Simulation summary

rhombohedral Ti5Pt2C3 in R-3m, #166 was studied in r2SCAN, where its avg. Im ε_inter for λ from 800 to 2500 nm equals 33. Within r2SCAN, orthorhombic La2Pd3As in Fmmm, #69 is found to have an avg. Im ε_inter for λ from 800 to 2500 nm of 27. Within r2SCAN, orthorhombic Pd6Cu5Ge in Immm, #71 is found to have an avg. Im ε_inter for λ from 800 to 2500 nm of 37. tetragonal HfAg2 in I4/mmm, #139 was studied in r2SCAN, where its avg. Im ε_inter for λ from 800 to 2500 nm equals 23.